At the r2SCAN-L level, Sr2Au3Ge (R-3m) (+0.75% biaxial strain in the (0001) plane) shows a mean density of states in a window of roughly ±0.2 eV centred on E_F of 0.413 states/eV per atom, a strain energy per atom of 0.632 meV/atom and a mean in-plane normal stress in the tension-positive convention of 0.800 GPa.